First-principles data

RPBE//rev-vdW-DF2 gives CHCHCHCHC adsorbed on Al/Rh-terminated RhAl(110) (remark: the same calculation in rev-vdW-DF2 missed its lab check) an E_form using CH4 gas and H2 gas as references of 7.93 eV.